Calculated properties

P21/c monoclinic phase of ZrO2 with La dopants at 6.25% of cation sites and charge-neutralizing O vacancies at 1.56% of sites, clamped to the polar phase's (001) plane at +2% biaxial strain, in its own lowest orientation, one quasi-random Zr30La2O63 cell / r2SCAN+rVV10 / mean bond distance of La to its bonded neighbours 2.359 Å
In-Zn-O in the amorphous phase (In:Zn at. ratio 5:1), O atom (bonded to 3 In; 3.51 Å from the defect) at interstitial H (charge +1; as a hydroxyl; nearest metals Zn at 2.3 Å, Zn at 2.3 Å, In at 2.5 Å, In at 2.6 Å and In at 2.7 Å) / LAK on r2SCAN geometries (remark: such values missed their lab check; a learned potential made the glass; the sign means little, as η is near 1) / ¹⁷O QCC (C_Q) 4.02 MHz
corundum (Al2O3), germanium–lanthanum complex (Ge_Al–La_Al), charge 0, spin 1/2, about C1 symmetry, nucleus: O with 3 Al at 1.87 to 2.00 Å and 1 Ge at 2.15 Å, 2.15 Å from the atom with the most spin / r2SCAN on HSE06 geometries (remark: this charge is never the stable one) / ¹⁷O NQCC 2.15 MHz / spin density integrated over the atom's Voronoi cell 0.053 electrons
amorphous SiOₓ with x = 1.5 (modelled as Si44O66), reaction Si-Si + HCl → Si-Cl + H-Si of one molecule with one Si-Si bond, at the bond with the lowest transition state found / r2SCAN on r2SCAN+rVV10 geometries (remark: barely checked against measurements; the glass is a bond-switching model; probably about 0.2 eV too low, to judge by coupled cluster on molecules) / E_act with respect to the molecule's most favorable state next to the bond 1.13 eV